At the DFT (LDA) level, trigonal AgLi2LaP2 (P-3m1) (-1.5% uniaxial strain along [0001]) shows an energy relative to the unstrained structure of 1.647 meV atom⁻¹ and a stress along the uniaxial loading direction (positive for tension) of -2.012 GPa. According to BEEF-vdW, CdSiTeO6 (P312) has an E_form of -1.62 eV atom⁻¹. At the DFT-PBEsol level, rhombohedral TaNbMoP3 (R3) shows a computed energy gap of 0.00 eV. According to DFT-HSE06, NaCl-type ScSe (+2% biaxial strain in the (001) plane) has a lowest ω_opt(Γ) (< 0 if imaginary) of 215.8 cm⁻¹. According to rVV10, rhombohedral ZrS2 (R-3m) (-0.5% biaxial strain in the (0001) plane) has an energy relative to the unstrained structure of 0.561 meV atom⁻¹ and an average in-plane normal stress (+ tensile, − compressive) of -0.777 GPa. At the DFT-PBEsol level, cubic ZrAgCu4 (F-43m) shows an electronic density of states near the Fermi level (within about 0.2 eV) of 0.558 states/eV per atom, an isotropically averaged Drude plasma energy of 4.065 eV and a ⟨ρλ⟩ (orientational average) of 10.98 10⁻¹⁶ Ω m². At the DFT (LDA) level, rhombohedral Cd7S5Te2 (R3m) (remark: doubtful: it includes the strain energy of another functional's geometry) shows an E_form of -0.54 eV atom⁻¹. At the DFT-HSE06 level, ZrPdP (P-62m) shows a volume of 15.9 A^3/atom.